Simulation summary

crystal, system, functional, remark, lower bound of log10 of the TiN(100)-to-SiO2 uptake-rate ratio at 150 °C, lower bound of log10 of the TiN(100)-to-SiO2 uptake-rate ratio at 250 °C, lower bound of log10 of the TiN(100)-to-SiO2 uptake-rate ratio at 350 °C, upper limit of log10 of the uptake rate on TiN(100) over that on SiO2 at 150 °C, upper limit of log10 of the uptake rate on TiN(100) over that on SiO2 at 250 °C, upper limit of log10 of the uptake rate on TiN(100) over that on SiO2 at 350 °C
pristine TiN(100) against an amorphous SiO2 surface carrying 4.1 OH groups per nm², "initial uptake of tricarbonyl(trimethylenemethane)ruthenium after the inhibitor trichloro(propyl)silane (100 Pa; a layer with a one-molecule gap in each cell wherever it stays), precursor pressure of 10 Pa", transition-state theory on rev-vdW-DF2//r2SCAN+rVV10 (no better than guessing on published processes), "this method missed its lab check on sticking probabilities; first steps on ideal surfaces, not a film's selectivity; one patch of a glass that a learned potential made; the limits are for a further step that takes 1 s or no time; the reference surface relaxed to a lower form; the slab has a lower form; this approach missed its lab check on selectivity; uptake on TiN(100) is rough", -1.5, -3.7, -5.0, 2.8, 4.3, 5.5